Compound  Symmetry  Case  Functional  Remark  Result
lead metagermanate  No. 221  Ga-on-Pb substitution (Ga<sub>Pb</sub>), with 25% gallium  PBEsol  -  mean distance from the doped site to its 12 nearest neighbours 2.650 Å; change in volume per atom 1.323 %
copper  No. 225  Mg substitutional (Mg<sub>Cu</sub>), substitution level 1/27  PBE  -  mean distance from the doped site to its 12 nearest neighbours 2.620 Å
cubic BZO  No. 221  In-on-Ba substitution (In<sub>Ba</sub>), substitution level 1/7  LDA  doubtful: the result may have an error that comes from the set-up or the analysis  mean distance from the doped site to its 12 nearest neighbours 2.941 Å
Cu3Au-type Pt<sub>3</sub>Sc  -  Li-on-Pt substitution (Li<sub>Pt</sub>), with 16.7% lithium  PBE  -  mean distance from the doped site to its 12 nearest neighbours 2.821 Å; change in volume per atom -1.222 %
tetragonal AlPt<sub>3</sub>  No. 127  Zn-on-Pt substitution (Zn<sub>Pt</sub>) (site 1 of 3), with 8.33% zinc  r2SCAN  doubtful: the cells may differ in a second way, such as a distortion that only some of them made, so their differences needn't come from the stated change  mean distance from the doped site to its 12 nearest neighbours 2.771 Å
YLa<sub>3</sub>O<sub>6</sub>  No. 6  F-on-O substitution (F<sub>O</sub>) (site 6 of 6), with 8.33% fluorine  r2SCAN  doubtful: the result may have an error that comes from the set-up or the analysis  mean distance from the doped site to its 12 nearest neighbours 2.873 Å
potassium fluorotitanate  No. 164  Ca-on-K substitution (Ca<sub>K</sub>), substitution level 1/6  PBE  -  mean distance from the doped site to its 12 nearest neighbours 2.954 Å; change in volume per atom -0.413 %
PbTiBa<sub>2</sub>O<sub>6</sub>  No. 225  Y-on-Ba substitution (Y<sub>Ba</sub>), substitution level 1/6  PBEsol  doubtful: the result may have an error that comes from the set-up or the analysis  mean distance from the doped site to its 12 nearest neighbours 2.831 Å